DFT results

* L12 Cu3Al in Pm-3m: r2SCAN modulus of rigidity 49 GPa, modulus of elasticity in tension 132 GPa; vs experiment: Cu3Al (bcc, Im-3m): Young's modulus 81.4 GPa (polycrystal, 873 K)
* Rh4Zn3Al in Im-3m: PBEsol atomic volume 13 Å^3/atom
* monoclinic Li2Al4NbVN8 in P2_1, (101)-oriented surface: r2SCAN surface energy per unit area 1.8 J m⁻²
* ZnSiCO in R3m, temperature: 300, grain: 20: r2SCAN lattice contribution to the c-axis thermal conductivity at 300 K from Boltzmann transport theory at the r2SCAN level 31.89 W m-1 K-1
* monoclinic RbKCa2W2Re2O16 in P2: r2SCAN incompressibility 47 GPa
* Pt2Ag5H4 in Cmmm: r2SCAN+D4 incompressibility 76 GPa
* MgIn2SiP4 in I-42m: r2SCAN formation enthalpy -0.4 eV atom⁻¹
* orthorhombic NdNiGe2 in Cmcm, (110)-oriented surface, nonmagnetic calculation: r2SCAN electron work function 3.1 eV
* monoclinic BeB2O4 in P2_1/m: r2SCAN atomic volume 7 Å^3/atom
* tetragonal Mg4CdS5 in I-4m2: r2SCAN formation enthalpy -1.5 eV atom⁻¹
* trigonal tellurium disulfide in P-3m1, (0001)-oriented surface: r2SCAN+rVV10 surface energy per unit area 0.2 J m⁻²
* monoclinic Co3Mn5O9 in P2_1, temperature: 300: Boltzmann equation in PET-OMat, on a structure that the potential relaxed and DFT didn't mean lattice thermal conductivity κ_L at 300 K (BTE, machine learning potential) 3.01 W m-1 K-1, lattice thermal conductivity along the most conductive direction at 300 K from the Boltzmann transport equation with a machine-learned potential 3.29 W m-1 K-1, phonon thermal conductivity κ_ph in the direction where it is lowest, from the Boltzmann equation with an ML potential at 300 K 2.48 W m-1 K-1, lattice thermal conductivity anisotropy ratio κ_max/κ_min at 300 K (BTE, machine-learned potential) 1.33, κ_L,avg (300 K, isotopically pure, BTE, MLIP) 3.01 W m-1 K-1, average phonon linewidth-to-frequency ratio at 300 K from the Boltzmann transport equation with a machine-learned interatomic potential 3.23 %
* monoclinic Rh3Se4 in C2/m: optB86b-vdW atomic volume 18 Å^3/atom
* trigonal Li2PdC2 in P-3m1: HSE06 electronic dielectric constant 8.72, wavenumber of the lowest optical phonon at the Γ point 165 cm-1, highest optical phonon frequency for q → 0 including the nonanalytic term 1958 cm-1
* orthorhombic SnGeO4 in Cmmm: r2SCAN+rVV10 magnetization M 0.0 μB/atom
* ReNBr2 in Imm2: vdW-DF-cx volumetric mass density 6.92 g/cm^3, energy relative to competing phases 178 meV per atom
* orthorhombic CdTi2O5 in Cmcm: r2SCAN theoretical lowest direct bandgap 3.18 eV
* AlCrO3 in R3c, temperature: 600: Boltzmann equation in r2SCAN+U mean phonon Γ/ω at 600 K (r2SCAN+U BTE) 1.53 %, off-diagonal share of the phonon thermal conductivity at 600 K in an r2SCAN+U BTE calculation 4.47 %
* triclinic BeW6O12 in P1: r2SCAN modulus of rigidity 78 GPa, modulus of elasticity in tension 196 GPa
* cubic RhCuAl2 in Fm-3m: r2SCAN width of the spectral range with hyperbolic behavior 0.00 eV, C* 28, CIELAB L* 62, a* (CIE 1976 L*a*b*) 26, b* -11, plasma energy (minimum over polarisation directions) 7.46 eV
* tetragonal NaLiCa4Sb2O2 in P-4m2: HSE06 with spin-orbit coupling where it matters, averaged at 300 K, over all directions average effective mass of holes with the HSE06 hybrid functional 0.31 m0
* cubic Ba2BiCdO6 in Fm-3m: r2SCAN theoretical bandgap 0.0 eV
* monoclinic Li3SrNiBi5 in C2/m: r2SCAN, for the best-conducting or the mean polarisation energy of the lowest-lying plasmon mode for the most conducting or the mean polarization 12.97 eV
* Ta5As4Se in P-6m2: PBEsol atomic volume 17 Å^3/atom